Simulation summary

Compound	Symmetry	Case	Method	Result
Si3Ge	Fm-3m	-	SCAN+rVV10	E_f 0.7 eV/atom
Nb2HfC3 (niobium hafnium carbide)	Immm, orthorhombic	-	PET-MAD-S 1.6 (machine-learned potential)	E_f -0.8 eV/atom
Cd2Fe3Si (cadmium iron silicide)	R-3m, rhombohedral	(0001)-plane biaxial strain: +2.4%, cell clamped out of plane	r²SCAN	D(E) averaged from about 0.2 eV below to about 0.2 eV above EF 0.492 states/eV per atom; DOS spin polarization near EF -39.79 %; highest spin moment of any atom 2.729 Bohr magnetons; average in-plane stress (tensile positive) 5.744 GPa
Sr-Mg-Sn compound SrMg2Sn2	I4/mmm, tetragonal	ε = +2.4% along [110], all other strain components zero	MACE-MPA-0 (machine-learned potential)	strain energy per atom 2.717 meV atom⁻¹; uniaxial stress σ (positive in tension) 1.220 GPa